First-principles data

harmonic transition-state theory on rev-vdW-DF2 run on H-transfer step from adsorbed CH3NCH2 to the Mo(110) surface, CH3NCH2* → CH3NCH* + H* (remark: this method missed its lab check on barriers) finished: log10(kf/s⁻¹) at 200 °C = 10.7, log10(kf/s⁻¹) at 300 °C = 11.2, log10(kf/s⁻¹) at 400 °C = 11.5, log10(k_rev/s⁻¹) at 300 °C, per site at unit coverages = 4.5, log10 of the reactive sticking coefficient at 300 °C = 0.0
harmonic transition-state theory on RPBE//rev-vdW-DF2 run on H-transfer step from adsorbed AlH3I to the Cu(111) surface, AlH3I* → AlH2I* + H* (remark: a bond is so stretched that an adsorbate may be little more than its pieces; the path may not begin at the reactant's pose; the saddle is mainly another motion than the bond's breaking) finished: log10(kf/s⁻¹) at 200 °C = 12.2, log10(kf/s⁻¹) at 300 °C = 12.3, log10(kf/s⁻¹) at 400 °C = 12.3
harmonic transition-state theory on optB88-vdW//rev-vdW-DF2 run on Al(CH3)Cl* → AlCl* + CH3* on Al/Ni-terminated NiAl(110) (remark: the same calculation in rev-vdW-DF2 missed its lab check on barriers) finished: log10(kf/s⁻¹) at 200 °C = 3.9, log10(kf/s⁻¹) at 300 °C = 5.3, log10(kf/s⁻¹) at 400 °C = 6.3, log10(k_rev/s⁻¹) at 300 °C, per site at unit coverages = 11.9
harmonic transition-state theory on RPBE//rev-vdW-DF2 run on CCCCC* → CCCC* + C* on the Ni-terminated δ-Ni2Si(100) surface (b < a < c) finished: log10(kf/s⁻¹) at 200 °C = -2.5, log10(kf/s⁻¹) at 300 °C = 0.2, log10(kf/s⁻¹) at 400 °C = 2.1, log10(k_rev/s⁻¹) at 300 °C, per site at unit coverages = 5.5
harmonic transition-state theory on RPBE//rev-vdW-DF2 run on O-transfer step from adsorbed CH2C(O)CHC(C)O to the Ru(10-11) surface, CH2C(O)CHC(C)O* → CH2C(O)CHCC* + O* finished: log10(kf/s⁻¹) at 200 °C = 3.4, log10(kf/s⁻¹) at 300 °C = 5.2, log10(kf/s⁻¹) at 400 °C = 6.5, log10(k_rev/s⁻¹) at 300 °C, per site at unit coverages = -3.1
harmonic transition-state theory on rev-vdW-DF2 run on B atom transfer from adsorbed BBB to the Al-terminated Al3Ti(110) surface, leaving B2* (remark: this method missed its lab check on barriers; the surface itself rearranges; the saddle has no imaginary mode on a rigid slab) finished: log10(kf/s⁻¹) at 200 °C = -0.4, log10(kf/s⁻¹) at 300 °C = 1.9, log10(kf/s⁻¹) at 400 °C = 3.6, log10(k_rev/s⁻¹) at 300 °C, per site at unit coverages = 8.1
harmonic transition-state theory on rev-vdW-DF2 run on surface reaction CH3C(O)2CHC(CH3)O(ads) → acac(ads) + O(ads) on Ni(111), acac: acetylacetonate (remark: this method missed its lab check on barriers) finished: log10(kf/s⁻¹) at 200 °C = 12.4, log10(kf/s⁻¹) at 300 °C = 12.5, log10(kf/s⁻¹) at 400 °C = 12.6, log10(k_rev/s⁻¹) at 300 °C, per site at unit coverages = 3.0
harmonic transition-state theory on RPBE//rev-vdW-DF2 run on CH3CH* → CH2CH* + H* on C49 TiSi2(021) (Si-terminated, a < c < b setting) finished: log10(kf/s⁻¹) at 200 °C = 5.6, log10(kf/s⁻¹) at 300 °C = 6.8, log10(kf/s⁻¹) at 400 °C = 7.6, log10(k_rev/s⁻¹) at 300 °C, per site at unit coverages = 6.3
harmonic transition-state theory on r2SCAN+rVV10//rev-vdW-DF2 run on dissociation of adsorbed CH2CCHC into adsorbed CH2CCC and H on the Ni/Si-terminated NiSi(111) surface (remark: the same calculation in rev-vdW-DF2 missed its lab check on barriers) finished: log10(kf/s⁻¹) at 200 °C = -0.8, log10(kf/s⁻¹) at 300 °C = 1.7, log10(kf/s⁻¹) at 400 °C = 3.4, log10(k_rev/s⁻¹) at 300 °C, per site at unit coverages = -2.4
harmonic transition-state theory on rev-vdW-DF2 run on the reaction CH3N(CH2)CHCH(CH3)O* → CH3CH(O)CHN(CH2)CH2* + H* on Si-terminated NiSi2(111) (remark: this method missed its lab check on barriers; the barrier may be too low, as DFT didn't follow the whole path) finished: log10(kf/s⁻¹) at 200 °C = 4.3, log10(kf/s⁻¹) at 300 °C = 5.7, log10(kf/s⁻¹) at 400 °C = 6.7, log10(k_rev/s⁻¹) at 300 °C, per site at unit coverages = 5.7
harmonic transition-state theory on rev-vdW-DF2 run on the reaction CH3CHCH2* → CH2CHCH2* + H* on Al/Co-terminated CoAl(110) (remark: this method missed its lab check on barriers) finished: log10(kf/s⁻¹) at 200 °C = 8.6, log10(kf/s⁻¹) at 300 °C = 9.4, log10(kf/s⁻¹) at 400 °C = 10.0, log10(k_rev/s⁻¹) at 300 °C, per site at unit coverages = 6.1, log10 of the reactive sticking coefficient at 300 °C = 0.0
harmonic transition-state theory on optB88-vdW//rev-vdW-DF2 run on H-transfer step from adsorbed CH3CCH to the Rh(111) surface, CH3CCH* → CH3CC* + H* (remark: the same calculation in rev-vdW-DF2 missed its lab check on barriers) finished: log10(kf/s⁻¹) at 200 °C = 3.4, log10(kf/s⁻¹) at 300 °C = 5.2, log10(kf/s⁻¹) at 400 °C = 6.5, log10(k_rev/s⁻¹) at 300 °C, per site at unit coverages = 7.4, log10 of the reactive sticking coefficient at 300 °C = 0.0
harmonic transition-state theory on rev-vdW-DF2 run on reaction RuO2* → RuO* + O* on Al-terminated RuAl(100) precovered with 20.5 O per nm², surface cell area 1.07 nm² (remark: this method missed its lab check on clean surfaces' barriers; the surface itself rearranges; the layer rearranges into a higher form than its reference, and a lower one may exist; an adsorbed state may be short-lived; the layer has a lower arrangement that the search missed; may include a further rebuilding of the surface; no saddle, and the path may rise further) finished: log10(kf/s⁻¹) at 200 °C = -11.1, log10(kf/s⁻¹) at 300 °C = -7.0, log10(kf/s⁻¹) at 400 °C = -4.1, log10(k_rev/s⁻¹) at 300 °C, per site at unit coverages = -38.9
harmonic transition-state theory on optB88-vdW//rev-vdW-DF2 run on H atom transfer from adsorbed COH to the Si-terminated NbSi2(10-12) surface, leaving CO* (remark: the same calculation in rev-vdW-DF2 missed its lab check on barriers) finished: log10(kf/s⁻¹) at 200 °C = 9.5, log10(kf/s⁻¹) at 300 °C = 10.1, log10(kf/s⁻¹) at 400 °C = 10.5, log10(k_rev/s⁻¹) at 300 °C, per site at unit coverages = 0.2
harmonic transition-state theory on RPBE//rev-vdW-DF2 run on reaction Pt(CH3)3(Cp)* → Pt(cyclo[CCHCHCHCH])(CH3)3* + H* on Si-terminated PtSi(011) (axes b < a < c) (remark: the reactant is unbound in this method, so this means little) finished: log10(kf/s⁻¹) at 200 °C = 3.5, log10(kf/s⁻¹) at 300 °C = 5.1, log10(kf/s⁻¹) at 400 °C = 6.1
harmonic transition-state theory on rev-vdW-DF2 run on TaHBr4* + H* -> TaBr4* + H2* step on the Al-terminated Al3Ta(110) slab (remark: this method missed its lab check on barriers) finished: log10 of the forward rate constant in s⁻¹ at 200 °C, per site at unit coverages = 1.6, log10 of the forward rate constant in s⁻¹ at 300 °C, per site at unit coverages = 3.7, log10 of the forward rate constant in s⁻¹ at 400 °C, per site at unit coverages = 5.1, log10(k_rev/s⁻¹) at 300 °C, per site at unit coverages = -0.9
harmonic transition-state theory on r2SCAN+rVV10//rev-vdW-DF2 run on the reaction Al(N(CH3)2)Br2* → AlBr2* + N(CH3)2* on Al/Sc-terminated Al3Sc(111) (remark: the same calculation in rev-vdW-DF2 missed its lab check on barriers) finished: log10(kf/s⁻¹) at 200 °C = 5.4, log10(kf/s⁻¹) at 300 °C = 6.9, log10(kf/s⁻¹) at 400 °C = 7.9, log10(k_rev/s⁻¹) at 300 °C, per site at unit coverages = 8.7, log10 of the reactive sticking coefficient at 300 °C = 0.0
harmonic transition-state theory on r2SCAN+rVV10//rev-vdW-DF2 run on dissociation of surface-bound cyclo[CH2CH2CH2CHCH] into cyclo[CH2CH2CHCHCH]* and H* on Mo5Si3(110) terminated by Si (remark: the same calculation in rev-vdW-DF2 missed its lab check on barriers) finished: log10(kf/s⁻¹) at 200 °C = 4.2, log10(kf/s⁻¹) at 300 °C = 5.7, log10(kf/s⁻¹) at 400 °C = 6.8, log10(k_rev/s⁻¹) at 300 °C, per site at unit coverages = 7.9, log10 of the reactive sticking coefficient at 300 °C = 0.0
harmonic transition-state theory on optB88-vdW//rev-vdW-DF2 run on SiBr3Cl(a) → SiBr2Cl(a) + Br(a) on the Si-terminated (112) face of the tetragonal polymorph of MoSi2 (remark: the same calculation in rev-vdW-DF2 missed its lab check on barriers) finished: log10(kf/s⁻¹) at 200 °C = 8.4, log10(kf/s⁻¹) at 300 °C = 9.1, log10(kf/s⁻¹) at 400 °C = 9.6, log10(k_rev/s⁻¹) at 300 °C, per site at unit coverages = -5.1, log10 of the reactive sticking coefficient at 300 °C = -2.7
harmonic transition-state theory on RPBE//rev-vdW-DF2 run on SiCl2OC(CH3)(CHC(CH3)(O))* → SiClOC(CH3)(CHC(CH3)(O))* + Cl* on the Si-terminated (011) surface of MnP-type RhSi (b < a < c) finished: log10(kf/s⁻¹) at 200 °C = 12.8, log10(kf/s⁻¹) at 300 °C = 12.9, log10(kf/s⁻¹) at 400 °C = 12.9, log10(k_rev/s⁻¹) at 300 °C, per site at unit coverages = 4.9
harmonic transition-state theory on RPBE//rev-vdW-DF2 run on I atom transfer from adsorbed SiI2CH3 to the Si-terminated Mo3Si(110) surface, leaving SiICH3* finished: log10(kf/s⁻¹) at 200 °C = 10.9, log10(kf/s⁻¹) at 300 °C = 11.2, log10(kf/s⁻¹) at 400 °C = 11.5, log10(k_rev/s⁻¹) at 300 °C, per site at unit coverages = 10.5
harmonic transition-state theory on r2SCAN+rVV10//rev-vdW-DF2 run on SiHI(ads) → SiH(ads) + I(ads) on TiSi(210) (Si termination, b < c < a setting) (remark: the same calculation in rev-vdW-DF2 missed its lab check on barriers; the saddle has no imaginary mode on a rigid slab) finished: log10(kf/s⁻¹) at 200 °C = 9.8, log10(kf/s⁻¹) at 300 °C = 10.3, log10(kf/s⁻¹) at 400 °C = 10.6, log10(k_rev/s⁻¹) at 300 °C, per site at unit coverages = 11.3
harmonic transition-state theory on RPBE//rev-vdW-DF2 run on the reaction Ti(NH2)CpCl2* + H* → Ti(NH2)CpCl* + HCl* on N/Ti-terminated TiN(100) (remark: only an estimate, as no saddle converged; a reactant or product has no intact minimum) finished: log10 of the forward rate constant in s⁻¹ at 200 °C, per site at unit coverages = -5.4, log10 of the forward rate constant in s⁻¹ at 300 °C, per site at unit coverages = -1.9, log10 of the forward rate constant in s⁻¹ at 400 °C, per site at unit coverages = 0.5
harmonic transition-state theory on RPBE//rev-vdW-DF2 run on H-transfer step from adsorbed CH3C(O)O to the Ir(211) surface, CH3C(O)O* → CH2C(O)O* + H* finished: log10(kf/s⁻¹) at 200 °C = -5.9, log10(kf/s⁻¹) at 300 °C = -2.9, log10(kf/s⁻¹) at 400 °C = -0.7, log10(k_rev/s⁻¹) at 300 °C, per site at unit coverages = 5.1
harmonic transition-state theory on r2SCAN+rVV10//rev-vdW-DF2 run on reaction Co(CH3C(O)CHC(CH2)O)(acac)2* → Co(acac)2* + CH3C(O)CHC(CH2)O* on Co/Si-terminated CoSi(100), acac: acetylacetonate (remark: the same calculation in rev-vdW-DF2 missed its lab check on barriers; the energy of spin polarization is rev-vdW-DF2's; may be too high, as its change with spin is borrowed; the barrier may be too low, as DFT didn't follow the whole path; the barrier may be far too high, as the path may not begin at the reactant's lowest pose; the slab's lower magnetic state isn't used) finished: log10(kf/s⁻¹) at 200 °C = 3.5, log10(kf/s⁻¹) at 300 °C = 5.4, log10(kf/s⁻¹) at 400 °C = 6.8, log10(k_rev/s⁻¹) at 300 °C, per site at unit coverages = 1.1
harmonic transition-state theory on optB88-vdW//rev-vdW-DF2 run on reaction chain-C6* → 2 CCC* on Al-terminated γ-TiAl(110), chain-C6: a chain of bare carbon atoms (remark: the same calculation in rev-vdW-DF2 missed its lab check on barriers) finished: log10(kf/s⁻¹) at 200 °C = -0.5, log10(kf/s⁻¹) at 300 °C = 2.0, log10(kf/s⁻¹) at 400 °C = 3.8, log10(k_rev/s⁻¹) at 300 °C, per site at unit coverages = -2.8
harmonic transition-state theory on optB88-vdW//rev-vdW-DF2 run on NH2* + O* -> NH* + OH* step on the Si-terminated CoSi2(111) slab (remark: the same calculation in rev-vdW-DF2 missed its lab check on barriers; a lower minimum lies just before the saddle) finished: log10 of the forward rate constant in s⁻¹ at 200 °C, per site at unit coverages = 8.7, log10 of the forward rate constant in s⁻¹ at 300 °C, per site at unit coverages = 9.7, log10 of the forward rate constant in s⁻¹ at 400 °C, per site at unit coverages = 10.1
harmonic transition-state theory on rev-vdW-DF2 run on reaction WOF4* + H* → WOF3* + HF* on the W(110) surface (remark: this method missed its lab check on barriers; the saddle is only one stage's, and another may be higher; a lower path, on which other bonds change too, may exist; DFT didn't follow the whole path) finished: log10 of the forward rate constant in s⁻¹ at 200 °C, per site at unit coverages = -7.9, log10 of the forward rate constant in s⁻¹ at 300 °C, per site at unit coverages = -4.2, log10 of the forward rate constant in s⁻¹ at 400 °C, per site at unit coverages = -1.6, log10(k_rev/s⁻¹) at 300 °C, per site at unit coverages = 2.2
harmonic transition-state theory on rev-vdW-DF2 run on the reaction Ru(cyclo[CCHCHCHCHCH])* → Ru* + cyclo[CCHCHCHCHCH]* on Ru/Si-terminated CsCl-type RuSi(110) (remark: this method missed its lab check on barriers) finished: log10(kf/s⁻¹) at 200 °C = 0.2, log10(kf/s⁻¹) at 300 °C = 2.4, log10(kf/s⁻¹) at 400 °C = 3.9, log10(k_rev/s⁻¹) at 300 °C, per site at unit coverages = 8.0
harmonic transition-state theory on r2SCAN+rVV10//rev-vdW-DF2 run on the reaction Mo(NH3)Br2* → Mo(NH2)Br2* + H* on Mo/N-terminated β-Mo2N(001) (remark: the same calculation in rev-vdW-DF2 missed its lab check on barriers; the barrier may be too low, as DFT didn't follow the whole path) finished: log10(kf/s⁻¹) at 200 °C = 2.0, log10(kf/s⁻¹) at 300 °C = 3.9, log10(kf/s⁻¹) at 400 °C = 5.2, log10(k_rev/s⁻¹) at 300 °C, per site at unit coverages = 0.1
harmonic transition-state theory on optB88-vdW//rev-vdW-DF2 run on the reaction Ta(NH2)F4* + H* → Ta(NH2)F3* + HF* on N-terminated ε-TaN(10-11) (remark: the same calculation in rev-vdW-DF2 missed its lab check on barriers; a reactant or product has no intact minimum) finished: log10 of the forward rate constant in s⁻¹ at 200 °C, per site at unit coverages = -12.7, log10 of the forward rate constant in s⁻¹ at 300 °C, per site at unit coverages = -8.1, log10 of the forward rate constant in s⁻¹ at 400 °C, per site at unit coverages = -4.9
harmonic transition-state theory on optB88-vdW//rev-vdW-DF2 run on Br atom transfer from adsorbed SiHBr3 to the Si-terminated TaSi2(10-12) surface, leaving SiHBr2* (remark: the same calculation in rev-vdW-DF2 missed its lab check on barriers; a lower path, on which other bonds change too, may exist) finished: log10(kf/s⁻¹) at 200 °C = 8.3, log10(kf/s⁻¹) at 300 °C = 9.0, log10(kf/s⁻¹) at 400 °C = 9.5, log10(k_rev/s⁻¹) at 300 °C, per site at unit coverages = 0.1, log10 of the reactive sticking coefficient at 300 °C = -2.8